{"compound": "C40 tantalum disilicide", "system": "(0001) slab, 4.4 Å film", "method": "PBEsol", "mean nearest-neighbour (NN) spacing [Å]": 2.558, "distance between the top and bottom atomic planes of the slab [Å]": 2.399, "shortest interatomic contact [Å]": 2.558}
{"compound": "chalcopyrite silver gallium sulfide", "system": "(110) slab, 8.2 Å film", "method": "r2SCAN", "mean nearest-neighbour (NN) spacing [Å]": 2.297, "distance between the top and bottom atomic planes of the slab [Å]": 7.157, "shortest interatomic contact [Å]": 2.162}
{"compound": "ZnSiO3 (zinc metasilicate)", "space_group": "C2/m, monoclinic", "system": "(100) slab, 5.9 Å film", "method": "PBEsol", "mean nearest-neighbour (NN) spacing [Å]": 1.809, "distance between the top and bottom atomic planes of the slab [Å]": 4.063, "shortest interatomic contact [Å]": 1.712}
{"compound": "CoFe", "space_group": "R-3m", "system": "(11-20) surface, 6.3 Å film", "method": "PBE", "mean nearest-neighbour (NN) spacing [Å]": 2.428, "distance between the top and bottom atomic planes of the slab [Å]": 5.028, "shortest interatomic contact [Å]": 2.362}
{"compound": "stishovite (silica)", "space_group": "P4_2/mnm, tetragonal", "system": "(110) slab, 5.9 Å film", "method": "PBEsol", "mean nearest-neighbour (NN) spacing [Å]": 1.700, "distance between the top and bottom atomic planes of the slab [Å]": 5.508, "shortest interatomic contact [Å]": 1.661}
{"compound": "rutile MgF2", "space_group": "P42/mnm", "system": "(001) surface, 4.5 Å film", "method": "r2SCAN", "mean nearest-neighbour (NN) spacing [Å]": 1.886, "distance between the top and bottom atomic planes of the slab [Å]": 3.052, "shortest interatomic contact [Å]": 1.868}
{"compound": "MoTe8Zr", "space_group": "P422, tetragonal", "system": "(100) slab, 19.4 Å film", "method": "PBEsol", "mean nearest-neighbour (NN) spacing [Å]": 2.832, "distance between the top and bottom atomic planes of the slab [Å]": 17.08, "shortest interatomic contact [Å]": 2.801}
{"compound": "Ni2B", "space_group": "I4/mcm", "system": "(100) surface, 7.5 Å film", "method": "PBE", "mean nearest-neighbour (NN) spacing [Å]": 2.015, "distance between the top and bottom atomic planes of the slab [Å]": 6.454, "shortest interatomic contact [Å]": 1.957}
{"compound": "CoNiAl2", "space_group": "Pmma", "system": "(100) surface, 4.0 Å film", "method": "PBEsol", "mean nearest-neighbour (NN) spacing [Å]": 2.445, "distance between the top and bottom atomic planes of the slab [Å]": 2.335, "shortest interatomic contact [Å]": 2.430}
{"compound": "AlGa2Sb3", "space_group": "Imm2, orthorhombic", "system": "(100) slab, 6.5 Å film", "method": "PBEsol", "mean nearest-neighbour (NN) spacing [Å]": 2.651, "distance between the top and bottom atomic planes of the slab [Å]": 4.900, "shortest interatomic contact [Å]": 2.640}
{"compound": "LiGdSe2", "space_group": "R-3m", "system": "(11-20) surface, 4.1 Å film", "method": "PBEsol", "mean nearest-neighbour (NN) spacing [Å]": 2.553, "distance between the top and bottom atomic planes of the slab [Å]": 2.248, "shortest interatomic contact [Å]": 2.508}
{"compound": "rock salt lithium chloride", "space_group": "Fm-3m, cubic", "system": "(110) slab, 7.2 Å film", "method": "r2SCAN", "remark": "doubtful", "mean nearest-neighbour (NN) spacing [Å]": 2.369, "shortest interatomic contact [Å]": 2.342}